DFT results

When Sn substituting for Al at the Σ3 (112)[1-10] symmetric tilt grain boundary in CsCl-type RuAl (1.15 solute atoms per nm²) is calculated with r2SCAN (remark: not checked against measurements), the segregation energy at the most favorable site relative to the corresponding bulk RuAl site, negative if segregating is -0.08 eV.